compound, symmetry, functional, result
Eu(CO3)F, C2, r2SCAN meta-GGA, electron density-of-states effective mass 14 mₑ; effective conduction band density of states (300 K) 1.3e+21 cm^-3; energy separation to the next conduction band of the same spin 0.11 eV; absolute energy difference between the majority- and minority-spin conduction band edges 4.19 eV; hole eff. mass 13 mₑ; density of states effective mass of holes 9.8 mₑ
LaCoAl5, P4/mmm, r2SCAN meta-GGA, per-atom electron population of the occupied Al(3p) states 2.0; centre of gravity of the occupied Al 3p states with respect to the Fermi energy -3.10 eV
Fe2Pt3Cu, P4/mmm, r2SCAN meta-GGA, calculated bandgap energy 0.00 eV
AgInGeS4, I-4, HSE06 hybrid DFT, calculated smallest valence-to-conduction band separation at the same k-point 2.62 eV; bandgap calculated with spin–orbit coupling (SOC) 2.59 eV